{"compound": "Zr2Y2N3", "space_group": "C2/m", "method": "r2SCAN", "volume [Å³ per atom]": 15.5}
{"compound": "Co2ZnF6", "space_group": "P-31m", "method": "r²SCAN+U", "highest phonon frequency [cm-1]": 509, "highest longitudinal phonon frequency at gamma [cm-1]": 502, "mean phonon frequency [cm-1]": 267, "Debye temperature of the mean phonon frequency [K]": 513, "widest phonon gap [cm-1]": 0, "zero point energy [meV/atom]": 49.7}